| crystal | space group | system | functional | volume per atom [Å3/atom] |
|---|---|---|---|---|
| ZnMg2O3 | No. 71 | biaxially strained by -2.4% in the (010) plane | rigid-ion Morse (force field) | 9.1 |
| NbTi2Zr2N5 | No. 71 | at 16 GPa | PBEsol | 10.1 |
| V2WMoS8 | P-6m2 | -1% biaxial strain in the (0001) plane | PBE+D3(BJ) | 16.6 |
| GaIn2P2As | No. 44 | - | r²SCAN | 24.6 |